First-principles data

r2SCAN+rVV10 predicts that tetragonal Ba2ZrO4(001)/cubic InSb(100) has a work of separation W_sep of 0.644 J m-2, a shortest distance across the interface of 2.16 angstrom and an interfacial dipole of -2.54 eV.
r2SCAN+rVV10 with HSE06 band edges gives the chalcopyrite CuBS2(110)/InSe(0001) (P-6m2) interface an Ev(film) - Ev(substrate) of -0.479 eV and an Ec(film) - Ec(substrate) of 1.16 eV.
r2SCAN+rVV10 gives I4/mmm Y2BiO2(101) on Fm-3m Ar(100) (remark: this method failed a lab check: work of separation) a work of separation W_sep of 0.155 J m-2.
r2SCAN+rVV10 predicts that rhombohedral B6As(10-11)/cubic InP(110) has a work of separation W_sep of 2.02 J m-2, a shortest distance across the interface of 2.03 angstrom and an interfacial dipole of 0.898 eV.
r2SCAN+rVV10 gives matlockite-type NdOCl(001)/cubic Si(100), coincidence cell 4 a shortest distance across the interface of 2.50 angstrom and an interfacial dipole of -0.301 eV.
r2SCAN+rVV10 with HSE06 band edges gives the zircon-type HfSiO4(100)/cubic Si(111) interface an Ev(film) - Ev(substrate) of -5.05 eV and an Ec(film) - Ec(substrate) of 1.13 eV.
r2SCAN+rVV10 with HSE06 band edges predicts that rhombohedral SnSb2Te4(0001) contacted by cubic PrH2(111) (remark: this method failed a lab check: a barrier's change between two metals on one substrate; 4f levels left out) has an n-type Schottky barrier height of -0.245 eV and a p-type Schottky barrier height of 0.463 eV.
r2SCAN+rVV10 predicts that hexagonal YSi2(10-11)/tetragonal InGaSb2(100) [zincblende (110)] has a shortest distance across the interface of 2.45 angstrom and an interfacial dipole of -0.400 eV.